First-principles data

formula; space group; system; method; remark; metastable ε(0/1−) − Ev [eV]
monoclinic HfO2; P21/c; Sr on Hf's site next to Sr on Hf's site; r2SCAN; the host may rearrange around Sr_Hf–Sr_Hf(0); 0.38